At the rev-vdW-DF2 level, trigonal Li2ZrF6 shows a magnetization M of 0.00 Bohr magnetons per atom.
According to HSE06, CsHoZnTe3 [Cmcm] (remark: 4f moments left out) has a magnetization M of 0.00 Bohr magnetons per atom.